Simulation summary

With strained cells' levels (r2SCAN, without spin-orbit coupling), we obtain for Y2TeSe2 (space group Immm, orthorhombic) a deformation potential constant for holes of 2.1 eV.

Calculations on MgAlSi (space group Pnma, orthorhombic) with time-dependent r2SCAN yield an energy of the dominant peak in the electron energy-loss spectrum from time-dependent DFT of 15.2 eV.

With HSE06, we obtain for Hg2CdTe3 (space group Imm2) a calculated band gap Eg of 0.47 eV.

Calculations on wurtzite ZnTe (space group P63mc) with r²SCAN yield a net spin moment of 0.00 μB per atom.

Calculations on the (001) surface of V2SiO5 (space group I41/amd) with r²SCAN yield a surface energy σ of 1.38 J/m^2.

Calculations on a (1 0 -1)-oriented Ca2InPN4 surface (space group P2_1, monoclinic) with r²SCAN yield an ionization potential of 3.23 eV.

With r2SCAN with the gap of HSE06, with independent particles, we obtain for TlBa2RuO6 (space group C2/m, monoclinic) a film extinction coefficient at 193 nm of 1.06 and a n (film, λ = 193 nm) of 1.71.

Calculations on Mn2CrSbO6 (space group R3, rhombohedral) (temperature: 300) with r²SCAN (remark: without scattering by spins) yield a r2SCAN Boltzmann-transport lattice thermal conductivity κl along the best-conducting direction at 300 K of 9.50 W/m·K, an isotopically pure average lattice thermal conductivity at 300 K (r2SCAN, BTE) of 8.32 W/m·K, an a-axis lattice thermal conductivity at 300 K (r2SCAN, phonon BTE) of 9.50 W/m·K, a b-axis lattice thermal conductivity at 300 K from the Boltzmann transport equation with r2SCAN of 9.50 W/m·K and a c-axis lattice thermal conductivity at 300 K from the Boltzmann transport equation with r2SCAN of 5.92 W/m·K.